Computed values

| formula | functional | remark | result |
|---|---|---|---|
| CH3(a) → CH2(a) + H(a) on the Al-terminated (110) face of Al3Ta | harmonic transition-state theory on optB88-vdW//rev-vdW-DF2 | the same calculation in rev-vdW-DF2 missed its lab check on barriers | log10 k_fwd (s⁻¹) at 200 °C -4.0; log10 k_fwd (s⁻¹) at 300 °C -1.2; log10 k_fwd (s⁻¹) at 400 °C 0.8; log10 of the reverse rate coefficient in s⁻¹ per surface site at 300 °C, for unit coverages of the reacting species 4.0 |
| reaction MoCp(CO)2(NO)* + H* → Mo(CO)2(NO)* + CpH* on Mo(321) | harmonic transition-state theory on RPBE//rev-vdW-DF2 | only an estimate, as no saddle converged; further bonds break past the saddle | log10 of the forward rate constant in s⁻¹ at 200 °C, per site at unit coverages -2.8; log10 of the forward rate constant in s⁻¹ at 300 °C, per site at unit coverages 0.1; log10 of the forward rate constant in s⁻¹ at 400 °C, per site at unit coverages 2.2; log10 of the reverse rate coefficient in s⁻¹ per surface site at 300 °C, for unit coverages of the reacting species 2.4 |